compound & case & functional & remark & result \\
\hline
O-vacancy defect near the interface of an amorphous Al2O3 film on amorphous InGa3Zn2O8 & site in the amorphous Al2O3 film, 3.1 Å off interface 2, CN = 3 (Al) & HSE06 & one site in one model; shallow levels aren't counted; a lower structure may be missing & most stable charge state over the full EF range of the a-InGa3Zn2O8 bandgap 2 e \\
H3O⁺-assisted Si–O scission of Si(NH2)3-OSiH3 (SiON cluster model) by HF in water & 3 more waters included explicitly, 1 mol dm⁻³ etchant with its components already associated, proceeds associatively & ωB97M-V/C-PCM//B3LYP-D4 & this method missed its lab check; probably overstates the barrier, as another protonated group would leave first & maximum Gibbs energy rise from the reactants or any on- or off-path minimum to a later transition state at 25 °C 102.7 kJ mol⁻¹; log10 of the reaction rate per bond in 1/s from the Eyring equation at 25 °C with the preassociated etchant complex at 1 M -5.2 \\